{"formula": "cubic PbTiO3(110)/rhombohedral AlF3(10-14) interface", "xc": "r2SCAN+rVV10", "ideal work of separation [J/m²]": 1.67, "shortest nearest-neighbor distance across the interface [Å]": 1.75, "interface dipole Δ [eV]": -3.84}
{"formula": "P-3m1 Ba3MgNb2O9(0001) on P-3m1 MgAl2C2(0001)", "xc": "r2SCAN+rVV10", "ideal work of separation [J/m²]": 1.08, "shortest nearest-neighbor distance across the interface [Å]": 2.02, "interface dipole Δ [eV]": -2.87}
{"formula": "tetragonal MoSi2(101)/orthorhombic LaAsTe(001) interface", "xc": "r2SCAN+rVV10", "remark": "this method failed a lab check: work of separation", "ideal work of separation [J/m²]": 1.29}
{"formula": "orthorhombic LaGaO3(110)/hexagonal BeO(0001)A interface", "xc": "r2SCAN+rVV10", "ideal work of separation [J/m²]": 2.45, "shortest nearest-neighbor distance across the interface [Å]": 1.50, "interface dipole Δ [eV]": 0.66}